Computed values

LaCuTeSe (P2$_{1}$/c); PBE; calculated direct gap E$_{g}$^dir 0.46 eV
RbSn (C2/c); HSE06; calculated direct gap E$_{g}$^dir 1.35 eV
Ba2NiNbO6 (R-3m); r2SCAN; calculated direct gap E$_{g}$^dir 1.51 eV
SrCO$_{3}$ (R32); HSE06; calculated direct gap E$_{g}$^dir 6.53 eV; mass density 3.37 g cm⁻³; formation energy ΔE$_{cp}$ relative to the most competing phases 38 meV per atom; vs experiment: SrCO3 (Pnma): density = 3.7 g/cm³ (288 to 298 K)
Tl3AuTeO5 (P-1); HSE06; calculated direct gap E$_{g}$^dir 2.23 eV
CsY$_{2}$CuSe$_{4}$ (Cmcm); HSE06; calculated direct gap E$_{g}$^dir 1.92 eV
KMnCrSe$_{2}$ (I$\bar{4}$m2); HSE06; calculated direct gap E$_{g}$^dir 0.99 eV; mass density 4.08 g cm⁻³
TiAuIn (F-43m); r2SCAN; calculated direct gap E$_{g}$^dir 0.96 eV